Computed values

Crystal; Symmetry; Theory; Remark; Formation energy referenced to the P-3m1 phases of GeTe2 and GeSe2 [meV atom⁻¹]
Ge4Te7Se; P3m1; LDA; doubtful: the cell and its end members may not have kept one structure; 4.490